B2Al2Sb3As [R3m, rhombohedral]
functional: DFT-PBE
remark: without LO-TO splitting
top optical phonon: 567 cm⁻¹

RbKCa2F6 [Fm-3m, cubic]
functional: DFT-PBE
remark: without LO-TO splitting
top optical phonon: 457 cm⁻¹

half-Heusler MgAuSn, at 3 GPa
functional: DFT-PBE
remark: without LO-TO splitting
top optical phonon: 213 cm⁻¹

indium(II) selenide (InSe), two-dimensional (2D) nanosheet
functional: DFT-PBE
remark: without LO-TO splitting
top optical phonon: 221 cm⁻¹